Calculated properties

Formula, Symmetry, Theory, Remark, Density of states within about 0.2 eV of the Fermi energy [states/eV per atom]
orthorhombic cobalt monoboride, Pnma, DFT-LDA, doubtful, 0.178